## CuSiO3 [Pmma], -3% uniaxial strain along [010]
PBEsol+SOC results
remark: not the ground state
largest spin moment on one atom: 0.631 μB
largest orbital moment on one atom, in size: 0.062 μB

## Ti2NbAlC2 [#186]
r²SCAN results
formation energy: -0.87 eV per atom